Crystal & Space group & Functional & Result & expt. \\
\hline
tetragonal MoVO$_{5}$ & P4/n, #85 & r²SCAN+U+rVV10 & volumetric mass density 4.28 g/cm³; ΔE vs. competing phases 55 meV/atom & - \\
rhombohedral Ni$_{3}$La & R-3m, #166 & DFT-PBE & volumetric mass density 8.46 g/cm³; ΔE vs. competing phases 2 meV/atom; E$_{coh}$ per atom 4.94 eV per atom; DOS at E$_{F}$ 1.00 per eV per atom & - \\
trigonal Zr$_{2}$N & P-3m1, #164 & DFT-r2SCAN & volumetric mass density 6.65 g/cm³; ΔE vs. competing phases 38 meV/atom; E$_{coh}$ per atom 6.73 eV per atom; DOS at E$_{F}$ 0.63 per eV per atom & - \\
tetragonal HgAg$_{2}$I$_{4}$ & - & DFT-r2SCAN & volumetric mass density 5.74 g/cm³; ΔE vs. competing phases -4 meV/atom; E$_{coh}$ per atom 1.94 eV per atom & density = 5.93 g/cm³ \\